First-principles data

Calculations on GaFeO3 (R-3) (-4.5% uniaxial strain along [1-100]) with PBEsol yield an average volume per atom of 9.7 A^3/atom.

Calculations on SiGe2N4 (I-42d) with PBEsol yield an average volume per atom of 10.7 A^3/atom.